{"formula": "BaCuSn (110) surface", "sg": "C2/m, No. 12", "case": "d_slab = 8.3 Å", "xc": "r²SCAN", "remark": "doubtful: this method may have relaxed the cell to another structure than the given one", "N(E) within ~0.2 eV of EF [states/eV per atom]": 0.186}
{"formula": "Mg3Zn3S4Te2", "sg": "P3m1", "case": "neutral Mg vacancy (site 3 of 3), 36-atom cell", "xc": "GGA-PBEsol", "calculated highest occupied to lowest unoccupied eigenvalue gap [eV]": 0.000}
{"formula": "fluorite NpO₂ (110) surface", "case": "d_slab = 9.4 Å", "xc": "TASK", "net magnetic moment μ [μB/atom]": 1.00}
{"formula": "KNa₂VO₄", "sg": "I4̄2m, No. 121", "xc": "HSE03", "calculated lowest direct bandgap [eV]": 5.373}